DFT results

With r2SCAN + Landauer transport, we obtain for H in the Σ11 (332) symmetric grain boundary with a [1-10] tilt axis in bcc Mo (interstitially segregated, 4.3 solute atoms per square nanometre) (remark: this method missed its lab check on pure metals' clean boundaries; may not be converged) an excess specific resistance relative to the clean boundary of -0.010 fΩ m², a specific resistance of 0.904 fΩ m², a 1 − T̄ (T̄ = mean electron transmission probability) of 52.1 % and an area-normalized Landauer conductance of 0.5763 ×10¹⁵ S/m².
With r2SCAN + Landauer transport, we obtain for the oxygen-containing Σ = 7 (321)[-111] symmetrical tilt boundary in face-centred cubic Cu (interstitially segregated, 1.05 solute atoms per square nanometre) (remark: this method missed its lab check on pure metals' clean boundaries; may not be converged) an excess specific resistance relative to the clean boundary of 0.118 fΩ m², a specific resistance of 0.275 fΩ m², a 1 − T̄ (T̄ = mean electron transmission probability) of 23.9 % and an area-normalized Landauer conductance of 0.8708 ×10¹⁵ S/m².
With r2SCAN + Landauer transport, we obtain for Mo_Ru substitution at the Σ3 (112)[1-10] STGB in CsCl-type RuAl (1.15 at/nm² of solute) (remark: this method missed its lab check on pure metals' clean boundaries; may not be converged) an excess specific resistance relative to the clean boundary of 0.152 fΩ m², a specific resistance of 0.807 fΩ m², a 1 − T̄ (T̄ = mean electron transmission probability) of 52.4 % and an area-normalized Landauer conductance of 0.6484 ×10¹⁵ S/m².
With PBEsol + Landauer transport, we obtain for Cu at the Σ7 (0001) twist grain boundary in hcp Ru (substituting for Ru, 2.26 solute atoms per nm²) (remark: the same calculation in r2SCAN missed its lab check on pure metals' clean boundaries; the solute changed the boundary's structure; may not be converged) an excess specific resistance relative to the clean boundary of 0.050 fΩ m², a specific resistance of 0.675 fΩ m², a 1 − T̄ (T̄ = mean electron transmission probability) of 53.1 % and an area-normalized Landauer conductance of 0.7866 ×10¹⁵ S/m².
Calculations on S at the Σ11 (113)[1-10] symmetric tilt grain boundary in fcc Ir (substituting for Ir, 2.72 solute atoms per nm²) with PBEsol + Landauer transport (remark: the same calculation in r2SCAN missed its lab check on pure metals' clean boundaries; may not be converged) yield an excess specific resistance relative to the clean boundary of 0.149 fΩ m², a specific resistance of 0.427 fΩ m², a 1 − T̄ (T̄ = mean electron transmission probability) of 46.7 % and an area-normalized Landauer conductance of 1.093 ×10¹⁵ S/m².
Calculations on Mn_Al substitution at the Σ3 (111)[1-10] STGB in CsCl-type NiAl (7.04 at/nm² of solute) with LDA + Landauer transport (remark: the same calculation in r2SCAN missed its lab check on pure metals' clean boundaries; what a magnetic solute adds depends strongly on the functional; may not be converged) yield an excess specific resistance relative to the clean boundary of 0.703 fΩ m², a specific resistance of 1.38 fΩ m², a 1 − T̄ (T̄ = mean electron transmission probability) of 60.0 % and an area-normalized Landauer conductance of 0.4345 ×10¹⁵ S/m².